We ran r2SCAN on a Pd-on-Ni substitution in trigonal Co-Pt-Ni compound CoPtNi [P3m1] (25% Pd doping) and found that its density of states within about 0.4 eV of the Fermi level is 0.898 states/eV per atom, its spin polarisation near the Fermi level is -67.74 %, its net spin moment of the cell is 11.55 μB and its largest spin moment on one atom is 2.089 μB.